Relaxed structures from a DFT study of interstitial C near the interface of amorphous Al2O3 on amorphous InGaZn4O7

They can include metastable forms and reference structures, such as a clean host or a free molecule. Learned potentials proposed many of the starting structures, and made any amorphous part.

A periodic cell (Al52CGa11In11O155Zn44, charge +2), relaxed in r2SCAN:
274
Lattice="11 0 0 0 11 0 0 0 25.5228" pbc="T T T"
O 2.208 0.324 0.002
Al 3.644 1.36 0.077
Zn 3.596 4.394 0.091
Zn 0.612 1.378 0.226
O 5.557 3.909 0.195
O 8.565 7.755 0.173
Al 10.696 4.605 0.357
Zn 2.246 6.968 0.367
Zn 10.524 7.911 0.448
Ga 6.651 0.522 0.521
Zn 5.093 8.669 0.472
O 7.005 9.747 0.617
In 7.574 5.806 0.725
O 3.2 8.836 0.794
Zn 8.64 2.314 1.427
O 2.999 5.612 1.45
O 6.025 7.206 1.464
O 3.974 1.888 1.727
O 10.446 1.572 1.834
O 6.895 1.376 2.13
O 7.774 3.98 2.095
O 10.857 4.497 2.148
O 0.868 7.607 2.069
In 7.761 8.452 2.152
In 5.715 3.192 2.311
Zn 4.47 6.515 2.405
Zn 1.363 5.711 2.595
O 8.709 6.598 2.571
Zn 2.349 8.897 2.646
Zn 10.729 10.913 2.815
O 9.553 9.368 2.971
O 1.683 10.689 3.045
Ga 3.063 0.956 3.071
Zn 0.351 2.8 3.171
O 4.888 4.874 3.345
Zn 10.501 7.685 3.526
O 3.796 7.909 3.624
In 8.96 4.824 3.664
O 6.965 9.569 3.688
Zn 6.352 0.59 3.834
O 2.174 2.445 3.812
O 4.435 10.967 3.791
O 5.462 2.479 4.428
Zn 5.239 8.983 4.442
O 1.95 5.471 4.458
Ga 8.676 10.01 4.631
O 10.22 3.379 4.723
In 3.428 3.862 4.682
O 10.303 0.167 4.804
O 0.959 8.38 4.812
Zn 5.751 5.773 4.853
O 9.963 6.323 5.056
Zn 2.63 7.29 5.089
Zn 1.066 10.342 5.22
O 7.574 5.021 5.293
O 7.681 0.433 5.361
Zn 4.378 0.633 5.646
O 6.378 7.402 5.584
In 0.38 4.853 5.778
Zn 9.451 1.6 5.886
Ga 8.148 6.868 5.949
O 8.946 8.648 5.851
O 2.516 0.331 6.119
O 4.664 4.67 6.107
In 6.468 3.259 6.182
O 4.991 9.773 6.218
In 10.804 7.979 6.578
O 1.856 3.639 6.678
O 3.296 7.691 6.846
Zn 6.648 10.762 6.887
Zn 1.571 1.707 6.963
O 5.463 1.453 7.082
O 8.222 2.474 7.134
Zn 5.405 8.133 7.24
O 0.884 9.55 7.344
Zn 2.984 9.638 7.264
O 10.758 1.535 7.549
O 0.559 6.204 7.476
O 8.71 6.848 7.779
Zn 4.675 5.109 7.991
O 6.235 4.003 8.234
Zn 2.354 6.836 8.255
O 6.761 9.535 8.367
Zn 9.725 2.885 8.493
Ga 1.979 3.868 8.542
Zn 0.11 10.862 8.494
Zn 4.238 1.188 8.564
O 5.605 6.737 8.552
Zn 6.97 2.279 8.732
Zn 7.292 5.593 8.827
O 2.593 2.154 8.895
O 3.862 10.297 8.9
Zn 10.227 5.759 8.982
O 3.116 5.16 9.155
In 8.307 8.435 9.221
O 8.798 4.444 9.313
O 0.405 4.04 9.444
O 9.581 10.086 9.549
O 5.717 1.311 9.939
O 2.187 7.759 9.884
Zn 5.651 10.146 9.978
O 8.598 1.978 10.051
O 1.185 10.997 10.16
O 10.286 7.126 10.411
Zn 5.521 7.221 10.416
O 7.505 6.997 10.496
Ga 8.536 0.259 10.62
In 2.834 9.594 10.629
In 2.14 1.717 10.962
Ga 8.41 3.637 11.006
Ga 0.975 7.239 11.129
O 7.255 10.105 11.13
Zn 3.416 5.097 11.21
O 4.721 8.799 11.209
Zn 10.864 10.018 11.187
O 6.611 3.789 11.338
Ga 5.39 2.397 11.373
Zn 0.379 4.35 11.418
O 3.704 3.169 11.53
O 3.414 0.28 11.785
O 9.565 4.797 11.864
O 4.888 6.098 11.95
Zn 8.884 6.809 11.893
O 0.586 2.538 12.114
O 1.652 5.744 12.062
O 0.985 8.808 12.091
O 9.595 0.114 12.159
Zn 6.348 5.165 12.739
Zn 7.7 9.704 12.943
Ga 10.123 1.672 12.978
O 8.51 2.596 13.025
Zn 4.731 7.831 12.967
O 5.567 1.54 13.111
Al 3.987 0.547 13.4
O 8.986 8.306 13.39
O 7.912 5.982 13.578
Zn 10.894 8.577 13.742
Zn 9.253 4.636 13.8
O 3.009 7.546 13.846
Zn 4.241 3.244 13.976
Al 1.994 6.086 14.012
O 6.336 8.418 14.007
O 3.024 1.711 14.193
Ga 7.078 2.209 14.16
Zn 1.386 2.779 14.188
O 2.713 4.453 14.23
O 6.199 3.924 14.3
O 4.164 10.027 14.317
O 0.031 1.254 14.444
O 0.339 6.781 14.353
O 7.192 10.804 14.548
O 10.699 3.92 14.645
Al 7.748 7.432 14.645
O 1.209 9.68 14.803
Al 2.809 8.937 14.901
Al 5.758 9.824 15.146
Al 0.305 10.991 15.554
O 7.917 1.916 15.867
Al 5.952 4.79 15.939
Al 8.105 0.182 16.011
O 4.395 5.677 15.967
O 6.849 6.45 16.008
O 9.66 10.334 15.957
O 4.613 3.236 16.088
Al 3.058 4.389 16.136
O 1.921 5.986 16.111
Al 0.308 6.711 16.125
O 8.925 7.652 16.118
O 1.579 3.266 16.315
Al 10.869 3.919 16.369
O 5.382 0.247 16.463
O 3.146 8.427 16.548
O 6.16 8.932 16.603
O 10.175 5.533 16.822
O 7.575 4.327 16.89
Al 8.378 5.959 16.98
Al 9.725 8.927 17.024
O 0.84 0.571 17.06
Al 4.963 1.842 17.068
O 0.351 8.242 17.077
Al 3.411 6.491 17.298
Al 1.792 1.928 17.426
Al 8.14 2.728 17.524
O 10.04 2.95 17.53
Al 6.282 7.53 17.665
O 7.652 10.826 17.695
O 3.422 1.47 17.85
Al 1.946 8.692 17.823
Al 5.959 10.245 17.898
O 3.169 4.67 17.956
O 6.284 2.442 18.148
O 4.929 6.615 18.318
O 7.659 6.677 18.471
O 2.376 7.197 18.597
O 9.498 9.437 18.707
O 2.262 10.086 18.819
O 8.793 1.751 19.029
O 1.357 2.651 18.976
O 5.918 8.842 19.004
Al 8.691 0.011 19.153
Al 10.597 2.161 19.194
O 5.132 0.182 19.329
Al 3.377 0.407 19.262
Al 2.55 4.064 19.472
O 8.996 4.602 19.468
Al 5.79 3.083 19.692
Al 5.034 5.889 19.891
O 6.365 4.735 19.97
O 1.181 5.192 20.002
O 10.81 0.409 20.108
O 4.002 3.039 20.116
Al 10.018 8.554 20.115
O 0.742 8.445 20.19
C 9.752 4.821 20.3
Al 7.59 6.159 20.261
Al 2.047 6.897 20.3
Al 1.227 10.198 20.361
O 9.098 7.153 20.462
Al 5.083 8.612 20.528
O 3.53 5.546 20.62
O 7.721 10.725 20.592
O 2.523 0.401 20.817
Al 6.096 0.327 20.9
O 10.699 2.794 20.939
O 6.02 7.057 20.944
O 3.37 8.277 20.931
O 6.015 2.079 21.133
Al 0.524 4.307 21.388
O 9.566 9.26 21.681
O 5.33 9.914 21.676
Al 10.873 1.232 21.837
Al 4.379 2.621 21.858
O 2.178 3.787 22.052
O 8.276 5.675 22.096
O 1.838 6.639 22.108
Al 9.015 7.362 22.247
O 0.803 10.329 22.311
Al 8.373 10.468 22.275
O 9.258 1.086 22.538
Al 3.291 5.301 22.488
Al 2.415 0.365 22.605
Al 3.01 8.044 22.709
O 4.064 1.132 22.752
O 4.755 4.087 22.812
O 10.76 4.811 22.949
O 6.836 0.329 23.002
O 4.282 6.823 23.03
O 7.587 8.052 22.978
O 1.174 1.647 23.055
Al 5.996 7.238 23.194
O 10.463 7.529 23.251
O 7.574 3.404 23.386
Al 8.94 4.646 23.36
Al 10.609 9.363 23.392
O 3.219 9.858 23.437
Al 5.082 10.552 23.404
Al 7.923 1.679 23.548
Al 0.836 6.358 23.639
Al 1.702 3.296 23.799
O 8.96 9.955 23.944
Al 6.061 4.231 24.027
O 2.325 5.12 24.09
O 1.991 7.862 24.195
O 5.721 8.858 24.158
O 6.55 5.903 24.258
Al 7.697 8.918 24.615
O 3.097 2.753 24.76
Al 2.143 9.571 25.017
O 5.051 0.397 25.102
O 0.459 3.206 25.14
O 9.079 4.753 25.145
O 0.33 9.532 25.064
O 8.014 1.499 25.276
O 0.353 6.166 25.402

A periodic cell (Al52CGa11In11O155Zn44, charge +2), relaxed in HSE06:
274
Lattice="11 0 0 0 11 0 0 0 25.5228" pbc="T T T"
Zn 3.639 4.417 0.028
Al 3.635 1.326 0.057
O 5.583 3.959 0.182
O 8.553 7.707 0.177
Zn 0.578 1.288 0.357
Al 10.678 4.593 0.377
Zn 2.186 7.031 0.393
Zn 10.504 7.845 0.373
Zn 5.077 8.61 0.379
Ga 6.631 0.458 0.506
O 6.961 9.68 0.575
In 7.544 5.771 0.695
O 3.18 8.844 0.733
Zn 8.6 2.262 1.443
O 2.99 5.615 1.36
O 5.999 7.166 1.403
O 3.967 1.847 1.701
O 10.399 1.532 1.896
O 6.849 1.33 2.107
O 7.763 3.942 2.096
O 0.862 7.576 2.054
In 7.732 8.416 2.122
O 10.839 4.506 2.161
In 5.716 3.171 2.292
Zn 4.448 6.502 2.364
Zn 1.379 5.681 2.567
O 8.633 6.559 2.556
Zn 2.34 8.913 2.607
O 1.674 10.707 2.932
Zn 10.715 10.863 2.859
O 9.513 9.335 2.965
Ga 3.048 0.955 3.06
Zn 0.321 2.796 3.186
O 4.86 4.859 3.299
Zn 10.486 7.676 3.508
O 3.773 7.904 3.58
O 6.936 9.546 3.642
In 8.94 4.809 3.652
Zn 6.314 0.595 3.839
O 2.174 2.453 3.785
O 4.398 10.982 3.821
O 5.497 2.502 4.381
O 1.948 5.456 4.438
Zn 5.232 8.958 4.425
In 3.425 3.857 4.637
Ga 8.617 9.975 4.608
O 10.205 3.387 4.722
O 10.256 0.132 4.814
Zn 5.749 5.726 4.82
O 0.931 8.392 4.807
O 9.956 6.307 5.019
Zn 2.603 7.299 5.05
O 7.567 5.006 5.282
Zn 0.973 10.325 5.321
O 7.646 0.394 5.354
O 6.349 7.37 5.552
Zn 4.309 0.567 5.679
In 0.378 4.844 5.752
O 8.915 8.614 5.813
Zn 9.418 1.547 5.916
Ga 8.119 6.847 5.914
O 2.446 0.308 6.142
O 4.639 4.641 6.065
In 6.44 3.226 6.167
O 4.999 9.741 6.201
In 10.759 7.956 6.546
O 1.806 3.627 6.7
O 3.254 7.694 6.816
Zn 6.605 10.768 6.902
O 5.397 1.454 7.045
Zn 1.55 1.701 7.034
O 8.191 2.452 7.126
Zn 5.378 8.114 7.215
Zn 2.934 9.616 7.261
O 0.52 6.205 7.426
O 0.796 9.528 7.363
O 10.725 1.487 7.582
O 8.683 6.859 7.745
Zn 4.653 5.109 7.943
O 6.215 4.013 8.186
Zn 2.297 6.835 8.216
O 6.784 9.575 8.407
Zn 9.717 2.862 8.514
O 5.585 6.73 8.526
Zn 4.207 1.221 8.585
Ga 1.948 3.855 8.562
Zn 0.09 10.836 8.582
Zn 6.984 2.318 8.728
Zn 7.272 5.607 8.775
O 3.862 10.306 8.832
O 2.541 2.152 8.948
Zn 10.19 5.759 8.946
O 3.085 5.183 9.095
In 8.332 8.449 9.186
O 8.757 4.443 9.281
O 0.365 4.09 9.422
O 9.55 10.099 9.641
O 2.134 7.813 9.823
O 5.723 1.377 9.897
Zn 5.654 10.196 10.004
O 8.588 2.004 10.082
O 1.201 0.014 10.243
O 10.244 7.138 10.353
Zn 5.53 7.221 10.393
O 7.498 7.056 10.464
In 2.85 9.617 10.541
Ga 8.514 0.292 10.686
Ga 8.384 3.681 10.986
In 2.173 1.734 11.115
Zn 3.43 5.158 11.123
Ga 0.921 7.297 11.057
O 4.706 8.791 11.142
O 7.175 10.252 11.247
Ga 5.38 2.459 11.325
O 6.599 3.847 11.348
Zn 10.87 10.103 11.305
O 3.715 3.25 11.417
Zn 0.328 4.387 11.401
O 3.616 0.285 11.585
O 9.512 4.863 11.843
Zn 8.832 6.851 11.881
O 0.493 2.572 12.046
O 1.642 5.804 11.989
O 4.873 6.135 11.956
O 0.921 8.778 12.111
O 9.569 0.173 12.224
Zn 6.29 5.167 12.786
Zn 4.778 7.919 12.932
Ga 10.087 1.752 13.014
O 8.458 2.654 13.04
Zn 7.662 9.772 13.024
O 5.543 1.646 13.089
Al 4.031 0.591 13.244
O 8.966 8.327 13.391
O 2.836 1.762 13.628
O 7.843 6.027 13.614
Zn 9.149 4.636 13.763
Al 2.058 6.17 13.821
O 3.057 7.636 13.806
Zn 10.882 8.547 13.801
Zn 4.145 3.25 13.97
O 6.308 8.472 14.078
Ga 7.033 2.228 14.174
Zn 1.338 2.84 14.207
O 4.193 10.155 14.242
O 2.676 4.562 14.257
O 6.148 3.939 14.405
O 10.986 1.337 14.484
O 0.52 6.814 14.45
O 10.645 3.951 14.55
O 7.127 10.86 14.618
Al 7.766 7.515 14.664
O 1.177 9.773 14.726
Al 2.802 9.082 14.795
Al 5.697 9.863 15.26
Al 0.313 0.062 15.565
O 7.889 1.936 15.83
O 4.152 2.91 15.918
Al 6.143 4.944 15.934
O 6.909 6.569 16.046
O 9.676 10.368 15.965
Al 8.112 0.203 16.051
O 9.01 7.702 16.103
Al 3.01 4.352 16.166
O 4.504 5.46 16.176
Al 0.536 6.715 16.214
O 1.472 3.31 16.331
Al 10.785 3.931 16.266
O 2.114 6.022 16.382
O 3.287 8.815 16.416
O 5.303 0.227 16.594
O 10.278 5.575 16.736
O 6.387 9.018 16.681
O 7.672 4.409 16.815
Al 8.526 6.04 16.934
Al 9.838 8.957 17.025
O 0.894 0.623 17.056
Al 4.786 1.841 17.098
O 0.491 8.299 17.077
Al 8.048 2.756 17.442
O 9.918 2.976 17.409
Al 1.645 2.057 17.585
Al 3.553 6.225 17.586
Al 2.148 8.806 17.691
O 7.731 0.041 17.784
Al 6.427 7.57 17.755
O 6.191 2.578 18.01
Al 6.08 10.309 17.974
O 3.3 1.607 18.059
O 3.167 4.528 18.11
O 5.145 6.53 18.413
O 7.841 6.636 18.461
O 2.651 7.393 18.611
O 9.527 9.497 18.673
O 2.319 10.135 18.82
O 5.959 8.862 19.047
O 8.646 2.028 19.114
O 1.137 2.95 19.05
Al 8.899 0.209 19.229
Al 10.268 2.882 19.224
Al 3.441 0.413 19.319
O 5.204 0.246 19.363
O 9.774 4.814 19.45
O 0.543 6.186 19.473
Al 6.029 3.036 19.692
Al 2.812 3.924 19.715
O 6.675 4.686 19.995
C 10.934 5.265 20.005
Al 5.335 5.878 20.027
Al 8.244 5.765 20.066
Al 10.019 8.678 20.128
O 10.648 0.317 20.152
O 4.259 2.948 20.176
O 0.763 8.632 20.247
Al 1.185 10.351 20.242
Al 2.026 7.292 20.259
O 3.709 5.506 20.52
O 9.19 7.226 20.454
Al 5.101 8.603 20.555
O 7.843 10.755 20.602
O 2.463 0.486 20.805
Al 6.214 0.295 20.905
O 10.469 2.761 21.037
O 3.378 8.361 20.979
O 5.939 7.122 21.143
O 6.245 2.046 21.165
O 2.183 3.929 21.474
Al 0.447 4.098 21.514
O 5.36 9.939 21.648
O 9.599 9.26 21.75
Al 10.826 1.198 21.832
Al 4.637 2.538 21.876
O 8.512 5.574 21.992
O 1.846 6.624 21.966
Al 9.043 7.325 22.21
Al 3.288 5.283 22.314
Al 8.406 10.457 22.322
O 0.748 10.507 22.422
Al 2.399 0.431 22.601
O 9.272 1.052 22.645
O 4.103 1.108 22.727
Al 3.048 8.008 22.719
O 4.769 4.033 22.798
O 1.227 1.861 22.919
O 6.849 0.29 23.018
Al 6 7.19 23.049
O 7.635 7.976 22.991
O 10.81 4.656 23.063
O 4.244 6.735 23.061
O 10.493 7.484 23.234
O 7.575 3.379 23.405
Al 8.956 4.592 23.363
Al 10.599 9.353 23.392
O 3.203 9.849 23.401
Al 5.085 10.514 23.377
Al 7.911 1.655 23.569
Al 0.865 6.313 23.571
O 2.273 4.971 23.856
Al 1.632 3.263 23.971
Al 6.076 4.232 24.005
O 8.954 9.909 23.992
O 1.992 7.799 24.14
O 5.704 8.813 24.07
O 6.604 5.879 24.157
Al 7.687 8.842 24.587
O 3.107 2.753 24.783
Al 2.137 9.561 24.945
O 5.032 0.359 25.081
O 0.342 9.467 25.059
O 9.076 4.736 25.151
O 7.978 1.468 25.29
O 0.454 3.138 25.289
O 2.172 0.336 25.397
O 0.403 6.104 25.36

A periodic cell (Al52Ga11In11O155Zn44), relaxed in r2SCAN:
273
Lattice="11 0 0 0 11 0 0 0 25.5228" pbc="T T T"
O 2.19 0.314 0.013
Zn 3.585 4.392 0.044
Al 3.632 1.35 0.054
Zn 0.565 1.332 0.184
O 5.539 3.905 0.175
O 8.568 7.744 0.171
Al 10.68 4.583 0.34
Zn 2.278 6.93 0.328
Zn 10.527 7.898 0.437
Zn 5.096 8.636 0.363
Ga 6.67 0.498 0.505
In 7.565 5.815 0.647
O 7.019 9.727 0.575
O 3.213 8.818 0.782
Zn 8.639 2.316 1.415
O 3 5.594 1.448
O 6.021 7.199 1.426
O 3.969 1.878 1.712
O 10.442 1.563 1.833
O 6.893 1.37 2.116
O 7.774 3.989 2.067
O 10.847 4.477 2.138
O 0.867 7.602 2.091
In 7.756 8.453 2.115
In 5.715 3.193 2.269
Zn 4.473 6.518 2.374
Zn 1.351 5.709 2.57
O 8.716 6.615 2.582
Zn 2.36 8.885 2.613
Zn 10.732 10.899 2.789
O 9.546 9.375 2.96
O 1.687 10.676 3.045
Ga 3.062 0.952 3.052
Zn 0.347 2.788 3.163
O 4.894 4.877 3.323
Zn 10.482 7.681 3.518
In 8.964 4.824 3.638
O 3.802 7.903 3.616
O 6.961 9.574 3.66
Zn 6.341 0.602 3.824
O 2.174 2.437 3.806
O 4.426 10.973 3.801
O 5.48 2.491 4.395
O 1.945 5.462 4.445
Zn 5.25 8.976 4.425
In 3.436 3.861 4.649
Ga 8.666 10.018 4.607
O 10.224 3.378 4.718
O 10.301 0.174 4.792
Zn 5.759 5.767 4.829
O 0.949 8.391 4.826
O 9.962 6.316 5.056
Zn 2.616 7.29 5.065
Zn 1.063 10.354 5.19
O 7.578 5.011 5.273
O 7.676 0.435 5.354
O 6.386 7.394 5.568
Zn 4.365 0.607 5.658
In 0.386 4.845 5.78
O 8.944 8.656 5.822
Zn 9.468 1.593 5.891
Ga 8.161 6.869 5.921
O 2.499 0.316 6.123
O 4.661 4.668 6.081
In 6.473 3.249 6.157
O 5.027 9.765 6.202
In 10.795 8 6.582
O 1.851 3.629 6.705
O 3.292 7.698 6.821
Zn 6.652 10.774 6.897
Zn 1.591 1.696 7.012
O 5.442 1.461 7.064
O 8.239 2.477 7.124
Zn 5.407 8.141 7.229
Zn 2.952 9.626 7.258
O 0.863 9.557 7.394
O 0.559 6.221 7.451
O 10.766 1.522 7.573
O 8.721 6.878 7.757
Zn 4.677 5.102 7.966
O 6.252 4.02 8.196
Zn 2.352 6.822 8.222
O 6.795 9.57 8.395
Zn 9.762 2.896 8.506
O 5.607 6.738 8.522
Zn 4.238 1.205 8.588
Ga 1.987 3.844 8.58
Zn 0.142 10.88 8.575
Zn 7.011 2.308 8.712
Zn 7.302 5.623 8.783
O 3.883 10.291 8.845
O 2.58 2.136 8.953
Zn 10.239 5.78 8.969
O 3.123 5.172 9.126
In 8.356 8.462 9.22
O 8.799 4.467 9.269
O 0.397 4.092 9.432
O 9.587 10.133 9.614
O 2.169 7.772 9.836
O 5.769 1.356 9.9
Zn 5.657 10.179 10.01
O 8.622 2.017 10.067
O 1.226 0.034 10.248
Zn 5.536 7.212 10.393
O 10.267 7.175 10.37
O 7.513 7.03 10.468
In 2.851 9.592 10.57
Ga 8.523 0.303 10.664
Ga 8.419 3.695 10.975
Ga 0.958 7.275 11.096
In 2.219 1.724 11.15
Zn 3.417 5.159 11.191
O 4.729 8.776 11.166
O 7.22 10.196 11.208
Ga 5.429 2.438 11.339
O 6.627 3.848 11.313
Zn 10.877 10.114 11.287
O 3.764 3.242 11.431
Zn 0.372 4.391 11.436
O 3.68 0.253 11.59
O 9.543 4.871 11.836
Zn 8.862 6.868 11.894
O 0.496 2.558 12.025
O 1.659 5.79 12.022
O 4.896 6.135 11.953
O 0.997 8.825 12.071
O 9.565 0.173 12.217
Zn 6.326 5.173 12.75
Ga 10.088 1.76 13.011
Zn 4.791 7.892 12.963
Zn 7.707 9.807 13.025
O 5.579 1.608 13.104
O 8.467 2.667 13.067
Al 4.061 0.541 13.267
O 8.993 8.353 13.37
O 2.855 1.719 13.605
O 7.871 6.044 13.588
Zn 10.904 8.598 13.742
Zn 9.179 4.665 13.772
O 3.068 7.608 13.838
Zn 4.194 3.223 13.921
Al 2.059 6.143 14.028
O 6.345 8.504 14.05
Ga 7.053 2.245 14.241
Zn 1.371 2.815 14.177
O 2.713 4.484 14.186
O 6.149 3.961 14.333
O 0.414 6.832 14.347
O 4.188 10.124 14.316
O 0.014 1.311 14.456
O 10.715 3.983 14.483
O 7.185 10.882 14.632
Al 7.778 7.513 14.672
O 1.213 9.735 14.729
Al 2.825 9.015 14.884
Al 5.752 9.893 15.253
Al 0.316 0.025 15.539
O 7.828 1.983 15.926
O 4.262 2.94 15.899
Al 6.112 4.98 15.863
O 4.468 5.547 16.025
O 6.887 6.594 16.017
O 9.671 10.384 15.962
Al 8.127 0.27 16.11
Al 3.053 4.322 16.11
O 2.027 6.032 16.081
Al 0.403 6.749 16.119
O 9.015 7.687 16.091
Al 10.833 3.935 16.211
O 1.519 3.264 16.262
O 3.204 8.557 16.518
O 5.329 0.251 16.568
O 7.61 4.425 16.725
O 10.259 5.556 16.726
O 6.273 8.993 16.681
O 0.952 0.522 17.018
Al 8.485 5.995 17.009
Al 9.786 8.967 17.022
Al 4.826 1.854 17.119
O 0.424 8.28 17.057
O 9.973 2.911 17.256
Al 3.5 6.378 17.385
Al 1.62 1.997 17.53
Al 8.115 2.913 17.588
Al 6.353 7.583 17.771
Al 2.026 8.716 17.812
O 7.717 10.911 17.792
O 3.146 4.637 17.934
O 3.287 1.57 17.99
Al 6.035 10.304 17.982
O 6.169 2.616 18.103
O 5.022 6.583 18.38
O 7.755 6.699 18.469
O 2.461 7.212 18.589
O 9.545 9.441 18.699
O 2.282 10.061 18.882
O 8.835 1.857 19.026
O 1.123 2.919 18.951
Al 10.223 3.06 19.13
O 9.02 4.386 19.093
O 5.886 8.878 19.071
Al 8.931 0.124 19.233
O 5.136 0.262 19.327
Al 3.356 0.404 19.3
Al 2.519 4.144 19.484
Al 5.742 3.165 19.71
O 6.429 4.764 20.04
O 1.15 5.286 20.049
Al 8.183 5.602 19.998
Al 5.182 5.994 20.044
O 3.95 3.102 20.14
Al 10.041 8.487 20.073
O 0.764 8.398 20.164
O 10.718 0.243 20.298
Al 2.043 6.957 20.31
O 9.333 6.973 20.406
Al 1.22 10.137 20.447
O 3.576 5.603 20.625
Al 5.012 8.688 20.589
O 7.777 10.805 20.579
O 2.471 0.435 20.835
Al 6.144 0.39 20.875
O 10.562 3.02 20.968
O 3.296 8.361 20.991
O 5.959 2.122 21.141
O 5.835 7.209 21.177
Al 0.578 4.374 21.422
O 9.537 9.165 21.646
Al 10.773 1.422 21.686
O 5.286 10.041 21.652
Al 4.306 2.635 21.862
O 8.374 5.542 21.992
O 2.187 3.78 22.06
O 1.835 6.631 22.136
Al 9.016 7.263 22.15
Al 8.434 10.479 22.232
O 0.981 10.047 22.391
O 9.26 1.123 22.541
Al 3.289 5.344 22.504
Al 2.373 0.323 22.614
O 3.994 1.163 22.799
O 4.72 4.095 22.828
Al 2.962 8.076 22.751
O 6.852 0.335 23.001
O 1.088 1.609 22.973
O 10.797 4.814 22.97
O 7.64 7.934 22.99
Al 5.977 7.227 23.064
O 4.21 6.842 23.163
Al 8.958 4.59 23.314
O 10.425 7.472 23.264
O 7.559 3.381 23.404
Al 10.625 9.285 23.372
Al 5.085 10.584 23.392
O 3.277 9.854 23.513
Al 7.922 1.666 23.553
Al 0.811 6.351 23.65
Al 1.656 3.271 23.78
O 8.977 9.937 23.898
Al 6.054 4.227 23.997
O 2.296 5.103 24.107
O 5.771 8.878 24.085
O 6.534 5.893 24.205
O 1.929 7.87 24.223
Al 7.712 8.876 24.543
O 3.028 2.738 24.775
Al 2.124 9.565 25.021
O 5.064 0.415 25.103
O 0.404 3.165 25.115
O 9.075 4.736 25.113
O 0.299 9.534 25.099
O 8.044 1.477 25.281
O 0.351 6.146 25.43
